Computed values

r²SCAN predicts that HfNb3C4 (Pm-3m) has a N(E_F) with SOC of 0.31 per eV per atom and a cohesion energy calculated with SO coupling of 7.69 eV/atom. r²SCAN gives Au6ZnAl (I4/mmm) a N(E_F) with SOC of 0.25 per eV per atom. r²SCAN predicts that CaAu4Si2 (Cmmm) has a N(E_F) with SOC of 0.38 per eV per atom. r²SCAN predicts that Y2Rh3Au (R-3m) has a N(E_F) with SOC of 0.75 per eV per atom.